Simulation summary

Calculations on V2TiO5 [Cmcm] with r²SCAN yield a highest spin magnetic moment among all atomic sites of 1.579 μB.